Ge(100)-p(2×2) (clean, buckled dimers), F atom (bonded to Ge of the surface; one of 2 alike) of the adsorbed product of the step WF5* → WF4* + F* (earlier: WF6 dissociates at its bond to F), surface coverage 0.78 nm⁻² | r²SCAN ΔSCF on r²SCAN+rVV10 geometries (remark: its lab check passed, but had no case like this; the product may have lower forms; less sure, as electrons probably drifted into a level that the hole pulls down) | F 1s BE (vs. E_vac of the adsorbate-free surface, one-point calibration to experiment): 688.52 eV
CuAu-I ordered InGaAs2 (P-4m2), S on As's site next to Zn on Ga's site, In and Ga in alternate (001) planes (the real alloy is mostly random), charge 0, Cs symmetry, atom: the defect's S, with 1 Ga, 1 Zn and 2 In as neighbours | HSE06 at r²SCAN's lattice | Einstein wavenumber ν̃_E in the stiffest direction with the remaining atoms held fixed (supercell of 64 sites, one k-point): 250 1/cm
4H-SiC, substitutional O on the C site neighboring C on the Si site, polytype 4H, total charge Q = +1, local symmetry Cs | HSE06 at r²SCAN's lattice | mean C–C distance (defect C to 3 neighbours): 1.569 angstrom | average distance between the defect O atom and 3 neighboring Si atoms: 1.834 angstrom
amorphous In-Ga-Zn oxide (In:Ga:Zn = 3:2:1), In atom (with a share of the trapped electrons; neighbours O at 2.10, 2.16 and 2.29 Å; nearest metal In at 2.99 Å; 2.49 Å from the defect) at interstitial H (charge -1; as a hydroxyl; nearest metals In at 2.5 Å, In at 2.6 Å, Ga at 2.6 Å, In at 2.6 Å and In at 2.8 Å) | HSE06 ΔSCF on r²SCAN geometries (remark: not checked against measurements; a learned potential made the glass; it may ionize in a larger cell; metals trap two of the electrons, and in HSE06 such forms are almost never as stable as charge +1; without the cell's charged background, about 0.2 eV higher per unit of positive charge) | In 3d core-level binding energy shift relative to the In average in the defect-free film: -0.43 eV
a free-standing (010) film of 2 cation layers cut from polar orthorhombic (Pca21) Hf0.5Zr0.5O2, polar axis c, Hf and Zr in alternate planes, bare | one-shot HSE06 on r²SCAN+rVV10 orbitals and geometries (remark: not checked against measurements; it may have no barrier to the lower form; only metastable; the k-mesh can miss a band edge) | average bulk-based EA of the two surfaces: 2.23 eV
gas-phase dissociative electron attachment e⁻ + SePh2 → SePh⁻ + Ph | PBE0-D3(BJ)//ωB97X-D3(BJ) (remark: not checked against measurements) | thermodynamic energy threshold E_thr at 0 K: 0.84 eV
amorphous In-Ga oxide (In:Ga = 1:1), O atom (bonded to 3 In and 1 Ga; 3.65 Å from the defect) at an O vacancy (charge 0; the missing O was bonded to 2 In and 2 Ga; nearest metals Ga at 1.3 Å, In at 1.9 Å, In at 2.2 Å, Ga at 2.6 Å and Ga at 3.6 Å) | DFT (r2SCAN) (remark: not checked against measurements; a learned potential made the glass; with the core hole its sign may differ) | initial-state O 1s core-level shift (CLS) from the mean O binding energy in the defect-free film: 0.23 eV | initial-state ΔBE(O 1s) vs. the same atom without the defect: -0.09 eV
a-Si2N2O carrying 1.7 NH2, 3.4 OH and 3.4 NH groups per square nanometre, intact adsorbed InMe3, surface coverage 0.85 nm⁻² | r²SCAN on r²SCAN+rVV10 geometries (remark: one small patch, and a learned potential made the glass; the surface is metastable, as it has a lower form) | change in vacuum level on adsorption (after minus before): 0.28 eV
a-GaZnO (Ga:Zn = 5:1), O atom (neighbours Ga at 1.82 Å (which has 4 O), Ga at 1.83 Å (4 O), Zn at 2.02 Å (5 O)), defect-free, melt-quenched sample 3 | LAK ΔSCF on r²SCAN geometries (remark: not checked against measurements; a learned potential made the glass) | O 1s core-level binding energy shift relative to the O average in the defect-free film: 0.38 eV
first intermediate in the aqueous cleavage of the Ge-Ge bond of Ge(OH)3-GeH3 (a cluster model of germanium) by NH2O⁻, 3 further explicit waters, etchant at 1 mol/L, associative path; at this point: adduct | ωB97M-V/SMD//B3LYP-D4 | WBI(Ge–Ge_leaving): 0.88 | intrinsic atomic orbital (IAO) charge on the Ge center: 1.33 e | IAO atomic charge on the departing Ge atom: 0.21 e
reaction Pt(CH3)3Cp(g) + 16 N2O(g) → Pt(s) + 8 CO2(g) + 7 H2(g) + 16 N2(g) | ωB97M(2) with measured sublimation enthalpies (remark: the same calculation in ωB97M-V missed its lab check) | ΔH_298K for the reaction: -48.37 eV
initially bare Mo(100), after adsorbing 5.1 Br per nm², reaction 1/2 Br2(g) → Br(surface), 0.79 nm² cell | r²SCAN+rVV10 (remark: this method missed its lab check; r2SCAN+rVV10's magnetism here may be an artefact) | average ΔE of reaction over the coverage range from zero to the present coverage: -3.24 eV | average ΔE of reaction over the coverage range from 2.5 per nm² to the present coverage: -3.20 eV
isolated Pt atom adsorbed on 1L-MoS2 at +3% biaxial strain | r²SCAN+rVV10 (remark: this method missed its lab check on metal adatoms) | adsorption energy referenced to the isolated gas-phase atom (negative if bound): -3.325 eV
antipolar Pbca phase of Hf0.5Zr0.5O2 with Er substituted on 6.25% of the cation sites and 1.56% of the O sites vacant for charge compensation, epitaxial constraint: polar phase (001), biaxial strain +2%, orientation of lowest energy for this phase, 1 SQS, Hf15Zr15Er2O63 | DFT (LDA) (remark: not checked against measurements) | energy referenced to the polar Pca21 film: -24.1 meV per formula unit
gaseous IrF, name: iridium monofluoride | binary-encounter-Bethe (BEB) theory on Hartree-Fock orbitals with an ωB97M-V threshold (remark: not checked against measurements; its ionization threshold is unsure) | Maxwellian electron-impact ionization rate coefficient at T_e = 2 eV: 2.3e-16 m³/s | Maxwellian electron-impact ionization rate coefficient at T_e = 3 eV: 1.7e-15 m³/s | Maxwellian electron-impact ionization rate coefficient at T_e = 5 eV: 1e-14 m³/s | Maxwellian electron-impact ionization rate coefficient at T_e = 10 eV: 5e-14 m³/s
Cu (fcc) sigma-9 (114)[1-10] symmetric tilt boundary containing F, one solute per 1.08 nm² of boundary area | DFT (r2SCAN) (remark: only its sign was checked against measurements) | change in ideal work of separation per segregant atom, Rice-Wang thermodynamic model, segregant remaining at its as-fractured site (negative if embrittling): -1.84 eV | areal change in separation energy caused by the solute, with no solute rearrangement to other sites on the fracture surface: -0.27 J/m^2
near-interface interstitial H atom in the pseudomorphic In0.5Ga0.5P-on-GaAs(001) stack, 5.3 Å into In0.5Ga0.5P from interface 1, bonded to 1 P in charge state +1 and to 1 Ga in charge state -1 | hybrid DFT (HSE06) (remark: one site in one model; a metastable level; its depth differs with its charge; this method missed its lab check; includes rebonding) | vertical charge transition level above the GaAs VBM (charge +1 → 0): 1.51 eV | E(q = 0, geometry of q = +1) − E(q = 0, relaxed geometry): 0.30 eV | vertical charge transition level above the GaAs VBM (charge 0 → +1): 0.50 eV | E(q = +1, geometry of q = 0) − E(q = +1, relaxed geometry): 0.71 eV | configuration-coordinate difference ΔQ between the +1 and 0 charge states: 6.6 amu^½ Å
the reaction Ni(CH2CHCH2)2* → Ni(CH2CHCH2)(CH2CHCH)* + H* on Al/Ni-terminated NiAl(110) precovered with 12.8 Al per nm², 0.94 nm² cell | r²SCAN+rVV10//rev-vdW-DF2 (remark: the same calculation in rev-vdW-DF2 missed its lab check on clean surfaces' barriers; the surface itself rearranges) | transition-state energy relative to the adsorbed reactant: 0.96 eV | TS energy vs. gas-phase reactant: -1.09 eV
Ce-doped MgZnO2 (Pmc2₁), 12.5% Ce_Zn, 2.6×10²¹ cm⁻³, ordered alloy host at its undoped r2SCAN lattice constants, with a periodic neutral impurity array | DFT (r2SCAN) (remark: the same calculation in HSE06 missed its lab check; dopant states pin the Fermi level, so the carrier count is an estimate) | SOC-induced change in the optical effective mass (undoped host, rigid-band approximation, same electron concentration): 0.0 %
hydroxylated monoclinic HfO2(-111), with 2.3 terminal OH and 2.3 bridging OH per nm², band of the Hf-O stretch of OH bonded to Hf (one mode per cell) at the reacting site before the step O-H* + Si(nPr)Cl3 → O-Si(nPr)Cl2* + HCl, 1.3 nm² cell | r²SCAN+rVV10 | average bond length for the stretching mode: 2.037 angstrom | Cartesian IFC between the bonded atoms in the bond direction: 12.6 eV/Å²
Zn4SeS3 (P-43m), N on Se's site, an ordered alloy | DD-RSH-CAM (remark: not converged with the cell's size; a lower state may be missing; a charge may not be stable; this method missed its lab check on levels) | no-phonon line energy for electron trapping by the defect in charge state 0: 3.20 eV | E_rel (e⁻ capture at q = 0): 0.70 eV | average phonon energy ⟨ħω⟩ for electron trapping at a defect of charge 0: 30 meV | Huang–Rhys factor (lower bound) for electron capture in the 0 charge state: 23.4 | classical NMP barrier (e⁻ capture, initial charge state 0): 2.25 eV | emission peak energy for radiative electron capture in charge state 0: 2.50 eV
third transition state in the aqueous cleavage of the Si-O bond of Si(OH)3-OH by HF2⁻, 6 further explicit waters, etchant at 1 mol/L, associative path; at this point: Si-O breaks | ωB97M-V/SMD//B3LYP-D4 | bond order (Wiberg) of the Si–O linkage to the departing fragment: 0.22 | intrinsic atomic orbital (IAO) charge on the Si center: 1.94 e | IAO atomic charge on the departing O atom: -0.76 e
amorphous In-Ga oxide (In:Ga = 1:2), O atom (bonded to 2 In and 1 Ga; to 2 In and 2 Ga without the defect; 3.59 Å from the defect) at interstitial H (charge +1; as a hydroxyl; nearest metals Ga at 2.4 Å, In at 2.8 Å, Ga at 2.8 Å, In at 3.0 Å and Ga at 3.1 Å) | DFT (r2SCAN) (remark: not checked against measurements; a learned potential made the glass; without the cell's charged background, about 0.2 eV higher per unit of positive charge; with the core hole its sign may differ) | initial-state O 1s core-level shift (CLS) from the mean O binding energy in the defect-free film: 0.03 eV | initial-state ΔBE(O 1s) vs. the same atom without the defect: -0.12 eV
SiF2I2 adsorbed on the (010) surface of NiSi with mixed Ni/Si termination (lattice parameters b < a < c) | detailed balance with unit sticking on rev-vdW-DF2 (remark: this method missed its lab check on binding energies) | desorption rate constant at 200 °C, log10(k/s⁻¹): 10.7 | desorption rate constant at 300 °C, log10(k/s⁻¹): 11.7 | desorption rate constant at 400 °C, log10(k/s⁻¹): 12.3